Computed values

Sn3Be2Se3S3Br4 in P2/m by r²SCAN -> ρ_calc 3.67 g cm⁻³, formation energy with respect to competing phases 35 meV atom⁻¹, E_coh per atom 3.32 eV per atom
CdMgLi4As2Te in P3m1 by G0W0 with spin-orbit coupling -> calculated bandgap 2.0 eV
sarcopside-type Mg3P2O8 by r²SCAN -> heat of formation -2.9 eV per atom; vs experiment: formation enthalpy = -3780.7 kJ/mol (298 K)
Pb2Cu5Hf8 in Cmmm by SCAN -> ρ_calc 12.53 g cm⁻³, N(EF) 0.56 per eV per atom